Crystal & Space group & Functional & Remark & Energy of mixing from BiSb3STe5 and BiSb3SSe5 in the Cm structure [meV/atom] \\
\hline
monoclinic BiSSb₃Se₄Te & Cm, No. 8 & PBE+D3(BJ) & doubtful: the cell and its end members may not have kept one structure & -2.307 \\